First-principles data

1. VP4 (vanadium phosphide) in C2/c, monoclinic, -2.4% biaxial strain in the (100) plane, other dimensions held: DFT (LDA) density of states within about 0.2 eV of the Fermi energy 0.443 states/eV per atom, E_strained − E_unstrained 16.94 meV per atom, mean in-plane stress σ∥ (positive = tensile) -7.903 GPa
2. Ba-Rh-Cu compound BaRh2Cu in R-3m, rhombohedral: PET-OMAD-S (machine-learned potential) ΔHf 0.0 eV/atom
3. H2AlCl5 in P1: rVV10 lowest zone-center optical phonon frequency (negative if imaginary) 49.46 1/cm
4. Lu2Si2O7 in Fd-3m, cubic: DFT (r2SCAN) mh* (harmonic average over directions) 1.346 m_e
5. AgGaSO5 in C2/c, monoclinic: DFT (PBEsol) shear sound speed (polycrystalline) 2.262 km/s, elastic Debye temperature θD 334.6 K
6. Sr-Ti-Ir compound SrTi2Ir3 in P4/mmm, tetragonal, on the lattice of LaTi2Ir3: DFT (PBEsol) lowest zone-center optical phonon frequency (negative if imaginary) 64.80 1/cm
7. Sr4Zr3PbO12 in P-1: SevenNet-0 (machine-learned potential) ΔHf -2.9 eV/atom
8. TiNbGaAl in Pmmm, -2% biaxial strain in the (100) plane: optB86b-vdW density of states within about 0.2 eV of the Fermi energy 0.571 states/eV per atom, mean Fermi velocity ⟨vF⟩ 4.713 10⁵ m/s, E_strained − E_unstrained 4.359 meV per atom, mean in-plane stress σ∥ (positive = tensile) -2.401 GPa
9. LuIn2GaN4 (lutetium indium gallium nitride) in P3m1, trigonal: TPSSh calculated minimum direct band gap 1.247 eV
10. TlAlPAs in R3m, rhombohedral: AM05 (remark: doubtful: it includes the strain energy of another functional's geometry) ΔHf -0.1 eV/atom
11. BaSrAl2Ga2O8 in P-3, trigonal, +1% biaxial strain in the (0001) plane, other dimensions held: DFT (PBEsol) E_strained − E_unstrained 2.278 meV per atom, mean in-plane stress σ∥ (positive = tensile) 2.561 GPa
12. NbS2F2 in P-1, triclinic: rev-vdW-DF2 V/N 17 Å³/atom
13. Cs2InGaSe4 (cesium indium gallium selenide) in C2, monoclinic: DFT (r2SCAN) V/N 37 Å³/atom
14. LiScBr4 (lithium scandium bromide) in P2/m, monoclinic: HSE06+BSE binding energy Eb of the lowest-energy direct exciton 1.122 eV, photon energy of the first optically allowed exciton resonance 3.104 eV
15. SrYAuS3 (strontium yttrium gold sulfide) in Cmcm, orthorhombic: DFT (r2SCAN) (remark: without LO-TO splitting) ω_max(Γ) 306 1/cm
16. C2BiSbO6 in R3m, rhombohedral: r2SCAN+rVV10 (remark: doubtful) mh* (harmonic average over directions) 0.564 m_e
17. BaNiO3 (barium nickel oxide) in P6_3mc, hexagonal, +2.4% uniaxial strain along [1-100], other dimensions held: HISS+SOC (remark: doubtful: the cells may differ in a second way, such as a distortion that only some of them made, so their differences needn't come from the stated change) calculated bandgap energy 3.7 eV
18. AgSn2Sb (silver tin antimonide) in R3m, rhombohedral: PET-OMAD-S (machine-learned potential) GH 9.13 GPa, Young's modulus (Voigt–Reuss–Hill average) 26.03 GPa, elastic tensor component C11 66.29 GPa, elastic tensor component C12 51.54 GPa, elastic tensor component C13 55.08 GPa, elastic tensor component C33 72.47 GPa
19. Ni5Ge (nickel germanide) in P-1, triclinic: WC magnetization M 0.0 Bohr magnetons per atom
20. Li2SnF6 (lithium tin fluoride) in P-31m, trigonal: RPA@r2SCAN ΔHf -2.9 eV/atom
21. Pb5S4Te in R-3m, rhombohedral, +2% biaxial strain in the (11-20) plane, other dimensions held: hybrid DFT (HSE06) (remark: without LO-TO splitting) ω_max(Γ) 222 1/cm
22. RaAlInTe4 (radium aluminum indium telluride) in I222, orthorhombic, -2.4% uniaxial strain along [100]: PET-MAD-S 1.6 (machine-learned potential) (remark: without LO-TO splitting) ω_max(Γ) 304 1/cm
23. Ta-Rh compound TaRh3 in P6_3/mmc, hexagonal: SOGGA density of states within about 0.2 eV of the Fermi energy 0.626 states/eV per atom
24. Y-Rh-Sn compound YRh2Sn in I4/mmm, tetragonal: MACE-MPA-0 (machine-learned potential) (remark: doubtful: it relaxed to a cell whose proportions differ from the given one's by over 8%) ΔHf -0.8 eV/atom